Simulation summary

| Formula | Space group | System | Theory | Result |
|---|---|---|---|---|
| monoclinic La4GeBiTe2 | P2/m, monoclinic | Bi-site Mo, 1 in 4 | r²SCAN+SOC | density of states within about 0.4 eV of the Fermi energy 0.213 states/eV per atom |
| layered LiMoO2 | R-3m | - | DFT-r2SCAN | volume per atom 9 A^3/atom |